Simulation summary

Within r2SCAN, an In atom (bonded to 6 O; 2.81 Å from the defect) at interstitial H (charge +1; as a hydroxyl; nearest metals In at 2.3 Å, Zn at 2.4 Å, Zn at 2.4 Å, Ga at 2.7 Å and In at 2.8 Å) in a-InGaZnO$_{4}$ model prepared by cooling at 3 K/ps (remark: not checked against measurements; a learned potential made the glass; includes a lasting rearrangement of the glass; without the cell's charged background, about 0.2 eV higher per unit of positive charge; with the core hole its sign may differ) is found to have an In 1s binding energy shift in the initial-state approximation, relative to the In mean in the pristine film of -0.32 eV and an In 1s binding energy shift in the initial-state approximation, relative to the same atom without the defect of 0.09 eV.